Compound; System; Theory; Remark; N 1s binding energy (referenced to the vacuum level of the adsorbate-free surface, calibrated to one measured line) [eV]; N 1s binding energy shift relative to the substrate peak [eV]
bare (10-10) β-Si3N4; "surface N atom (bonded to 3 Si, and to Hf of the adsorbate; 0.3 Å above the adsorbate-free surface's top heavy atom) beside intact adsorbed Hf(NMe2)4, coverage 0.76 per nm²"; PBEsol ΔSCF on r2SCAN+rVV10 geometries; "its lab check passed, but had no case like this; at best metastable, as a reacted form is lower; a bond of the surface opens"; 404.27; 0.61